DFT results

Compound  Symmetry  Case  Functional  Remark  Ionization energy [eV]  measured
monoclinic Ge₂BiSb₃Te₈  Pm, #6  isolated sheet, 1 layer thick  r2SCAN  doubtful  5.31  -
Hf2N2O  I4/mmm  (101) surface, 7.4 Å film  PBEsol  -  5.06  -
PbBr2  P3m1  sheet, 1 layer  LDA  -  7.37  -
CaAgAs  P63/mmc  (11-20) surface, 8.8 Å film  r2SCAN  -  4.04  -
Sc2InGaO6  P-3m1  (10-10) surface, 8.7 Å film  rSCAN  -  6.21  -
monoclinic ordered MoSe₀.₅Te₁.₅  P2₁/m, #11  isolated sheet, 1 layer thick  r²SCAN+rVV10  doubtful  5.29  -
zinc-blende ScN  F-43m  (110) surface, 10.3 Å film  PBEsol  -  3.64  -
zincblende GaAs(110) surface  -  8.2 Å slab  WC  -  4.93  ionisation energy 5.5 eV (zinc blende, single crystal, (110) face, cleaved in UHV)
monoclinic Sr₂MgB₂O₆(100) surface  C2/m, #12  11.8 Å slab  RPBE  -  3.90  -
chalcopyrite ZnSiP2  I-42d  (110) surface, 7.6 Å film  LDA  -  5.72  -
Sb2Te3  R-3m  sheet, 1 layer  PBEsol+D3(BJ)  -  4.79  -
orthorhombic MgZr₂O₅(001) surface  Cmcm, #63  15.6 Å slab  PBE+rVV10L  -  5.37  -
ordered InTe₀.₅Se₀.₅  -  isolated sheet  PBEsol  doubtful  5.63  -
chalcopyrite CdGeP2  I-42d  (110) surface, 4.0 Å film  HSE06@PBE  -  6.03  -
Pb6S5Se  P-3m1  (10-10) surface, 7.3 Å film  HSE06@PBE  -  5.49  -
byströmite (MgSb₂O₆)  -  (100)-oriented surface, 9.4 Å slab  r2SCAN  -  8.58  -
PtGeO3  Cc  (010) surface, 11.7 Å film  r2SCAN  -  5.98  -
trigonal ordered Sn₀.₂₅Si₀.₇₅C(112̄0) surface  P3m1, #156  6.4 Å slab  LDA  -  5.38  -
tetragonal Cu₂HgI₄(101) surface  -  16.2 Å slab  r2SCAN  -  5.35  -
ilmenite-type ZnTiO₃(101̄1) surface  R3̄, #148  8.4 Å slab  HSE06  -  7.80  -
trigonal ordered In₀.₅Ga₀.₅N(112̄0) surface  P3m1, #156  10.1 Å slab  PBE  -  5.36  -
CaZn2Sb2  P-3m1  (11-20) surface, 4.5 Å film  PBE  -  4.63  -
orthorhombic LiSrSb(010) surface  Pnma, #62  9.5 Å slab  PBEsol  -  3.05  -
polar orthorhombic ZrO₂(100) surface  -  10.5 Å slab  HSE06  -  8.33  -